First-principles data

Task: estimate the RPBE//rev-vdW-DF2 result for O(ads) on Ru(0001) with 1.9 C5H4Et(ads) per nm² already present (1.59 nm² cell) (remark: the same calculation in rev-vdW-DF2 missed its lab check on clean surfaces; the clean surface's cell may differ in width).
Answer: weakening of adsorption relative to the clean surface (positive if weaker) 0.43 eV